Crystal & Symmetry & System & Theory & Result & observed \\
\hline
SnReS3Se & P3m1 & under 0.5 GPa pressure & rVV10 & relative volume change -1.383 % & - \\
AlSbO4 (aluminum antimonate) & P3121 & - & PET-MAD-S 1.6 (machine-learned potential) & cell volume per atom 16 Å3/atom & - \\
WO3 & P-421m & - & HSE06@PBE & theoretical band gap Eg 2.8 eV & WO3 (P21/c): band gap = 2.7 eV \\
GdCuGa2 & Cmmm & - & PET-OMat-S (machine-learned potential) & ΔEf -0.5 eV per atom & - \\
Sn2SSe & Pmm2 & -0.5% uniaxial strain along [010] & PBEsol & cell volume per atom 25 Å3/atom & - \\
RbO & Fm-3m & - & PBEsol & ΔEf -0.4 eV per atom & Rb2O2 (Immm): formation enthalpy = -472 kJ/mol, or -1.223 eV/atom (298 K) \\
MoC (molybdenum monocarbide) & P63/mmc & - & LAK & cell volume per atom 11 Å3/atom & - \\
HfSiO4 & Cmmm & - & GLLB-SC & theoretical band gap Eg 4.5 eV & HfSiO4 (amorphous): band gap = 6.0 eV \\
Mg2ZnO3 & P-3m1 & -2.4% biaxial strain parallel to (0001) & r2SCAN & theoretical band gap Eg 4.0 eV & - \\
ordered InTe0.75S0.25 & Cmmm & under biaxial strain of +1.6% in the (001) plane, other dimensions fixed & PBE & mean nearest-neighbor separation 2.962 Å; min. In–1NN distance 2.535 Å; maximum first-shell In–neighbour separation r_max 3.702 Å & - \\
NiCo2As2Cl2 & Cm & - & PET-OMat-S (machine-learned potential) & frequency of the lowest Γ-point optical mode (negative values denote imaginary frequencies) 74.24 1/cm & - \\
ordered Hf0.5Zr0.5O2 & P-4m2 & +0.8% biaxial strain parallel to (001) & LDA & elastic strain energy 2.613 meV per atom; mean in-plane stress (negative in compression) 4.816 GPa & - \\
TaReS4 & - & ultrathin sheet & PBE & ionization potential 5.7 eV & - \\
SnSi5C6 & P3m1 & - & PBE & ρ_calc 3.998 g/cm3; mean nearest-neighbor separation 1.910 Å; unit-cell parameter a 3.182 Å; c-axis lattice parameter 15.69 Å; average Sn-site bond length (4 nearest neighbors) 2.098 Å & - \\
SiC (silicon carbide) & R-3m & +0.8% [11-20] uniaxial strain & GFN1-xTB (tight binding) & elastic strain energy 0.749 meV per atom; uniaxial stress (+ tensile, − compressive) 2.580 GPa & - \\
SnSe2 (tin diselenide) & - & ultrathin sheet, +6% in-plane biaxial strain & HSE06 & theoretical minimum direct energy gap 1.858 eV & - \\